{"compound": "α-Na2MoO4", "system": "+0.5% uniaxial strain along [001]", "method": "PET-OMat-S (machine-learned potential)", "strain energy per atom [meV per atom]": 0.077, "uniaxial stress (tension positive) [GPa]": 0.355}
{"compound": "AlSb", "space_group": "P4/mmm", "method": "r²SCAN", "remark": "doubtful: it includes the strain energy of another functional's geometry", "heat of formation [eV/atom]": 0.3, "lab value": "AlSb (F-43m): formation enthalpy = -0.26 eV/atom"}